With MACE-MPA-0 (machine-learned potential), we obtain for ordered Na0.5Li0.5TaO3 (R3) (uniaxially strained by -3% along [1-100]) a volume of 11.5 Å³/atom.
Calculations on NbMo3S3Se2Te3 (Pm) with PBE+D3(BJ) yield a volume of 20.7 Å³/atom.